Compound; Symmetry; System; Functional; Remark; Result; measured
tetragonal YBa₂Cu₃O₆; P4/mmm, No. 123; -; PW91; doubtful; density of states within about 0.4 eV of the Fermi level 0.268 states/eV per atom; -
SnPtS₂Se₂; -; two-dimensional (2D) nanosheet; PBEsol; -; electron affinity 4.7 eV; -
NaLi₂Sc₃N₃Cl₃(010) surface; Cm, No. 8; 15.0 Å film; PET-MAD-S 1.6+D3(BJ) (machine-learned potential); -; surface energy 1.3 J/m²; -
MoPt2-type VNi₂(010) surface; -; 3.5 Å film; r²SCAN; -; density of states within about 0.2 eV of the Fermi level 1.893 states/eV per atom; -
MgCdZn2O4; P3m1; -; PBEsol+D3(BJ); doubtful: it includes the strain energy of another functional's geometry; formation energy -1.7 eV per atom; -
Co₂NiSi₆; P3̄m1, No. 164; -; PBE; -; volume 13 Å³ per atom; -
CoNiSi₄(101) surface; P4/mmm, No. 123; 12.4 Å film; PBEsol; doubtful: it includes the strain energy of another functional's geometry; surface energy 1.5 J/m²; -
RuNi(101) surface; P4/mmm, No. 123; 10.6 Å film; PBEsol; doubtful: it includes the strain energy of another functional's geometry; surface energy 2.4 J/m²; -
ordered PdGe₀.₅Si₀.₅; Pmc2₁, No. 26; nickel on the silicon site, 1 in 8; r²SCAN; doubtful: it includes the strain energy of another functional's geometry; substitution energy 0.9 eV; -
ordered Rb₀.₅K₀.₅Br₀.₅I₀.₅(110) surface; P4/mmm, No. 123; 10.6 Å film; PBE; -; ionization energy 5.7 eV; -
Nb₄TaVC₂N₄; Cm, No. 8; -; MACE-MPA-0 (machine-learned potential); -; volume 11 Å³ per atom; -
Pt2Ga3; -; (0001) film, about 10 Å thick, with In for the outermost Ga; RPBE; -; density of states within about 0.2 eV of the Fermi level 0.336 states/eV per atom; -
Al₆AsP₅; P31m, No. 157; -; GFN1-xTB (tight binding); -; bulk modulus 69 GPa; -
nickeline (NiAs); P6₃/mmc, No. 194; (112̄0) surface plane, 9.1 Å film; PBEsol; -; work function 4.9 eV; -
CuPt-ordered In₀.₅Ga₀.₅Sb(112̄0) surface; R3m, No. 160; 8.9 Å film; HSE06; -; electron affinity 3.7 eV; -
Li3AsO4; Pmn21; -; PBEsol; -; formation energy -2.0 eV per atom; formation enthalpy = -1702.4 kJ/mol (298.15 K)
C11b Cr₂Al(110) surface; I4/mmm, No. 139; 8.3 Å film; LDA; doubtful: it includes the strain energy of another functional's geometry; surface energy 2.6 J/m²; -
ordered W₀.₅Mo₀.₅SSe; P3m1, No. 156; bismuth on the sulfur site (next to 3 W), under +1.5% of biaxial strain in the (0001) plane, 1 in 8; r²SCAN; -; largest spin moment on one atom 0.220 μB; -
ordered Ge₀.₂₅Sn₀.₆₂₅Si₀.₁₂₅; R3m, No. 160; -; PBEsol; -; formation energy 0.1 eV per atom; -
WMoSeTe3; Pm; sheet, 3 layers; rev-vdW-DF2; doubtful; ionization energy 5.2 eV; -
zinc-blende InSb; F-43m; (110) surface, 11.7 Å film; PBE; -; "mean distance to the nearest neighbour 2.860 Å; distance between the film's outermost nuclei 9.932 Å; shortest distance between two atoms 2.841 Å"; -
Bi₄Sb₂Te₉; Cm, No. 8; two-dimensional (2D) nanosheet, 2 layers; r²SCAN+D4; -; computed smallest direct gap 0.688 eV; -
NaSr₂O₆Cl; Fm3̄m, No. 225; -; MACE-MPA-0 (machine-learned potential); -; volume 12 Å³ per atom; -
W₄Mo₃; I4/mmm, No. 139; -; r²SCAN; -; volume 16 Å³ per atom; -